Calculated properties

unsupported 8-cation-layer (101) slab cleaved from ferroelectric o-HfO₂ (Pca21), P ∥ c, 3 HF(ads) per face, 36 Å² cell by PBEsol on r2SCAN+rVV10 geometries (remark: not checked against measurements) -> energy of the crystal that it was cut from relative to the bulk monoclinic (P21/c) phase 60.0 meV per cation
freestanding (110)-oriented tetragonal ZrO₂ (P42/nmc) thin film with a thickness of 5 cation layers, Miller indices referred to a 3.6 × 3.6 × 5.2 Å cell, clean surface, symmetry-constrained by one-shot HSE06 on r2SCAN+rVV10 orbitals and geometries (remark: not checked against measurements) -> energy of the crystal that it was cut from relative to the bulk monoclinic (P21/c) phase 96.6 meV per cation
unsupported 6-cation-layer (001) slab cleaved from ferroelectric o-Hf₀.₅Zr₀.₅O₂ (Pca21), polar axis c, Hf and Zr in alternate planes, with 1 × (O replaced by NH) on each face per 26 Å² cell, faces named by its polarization as cut by r2SCAN on r2SCAN+rVV10 geometries (remark: not checked against measurements) -> energy of the crystal that it was cut from relative to the bulk monoclinic (P21/c) phase 55.3 meV per cation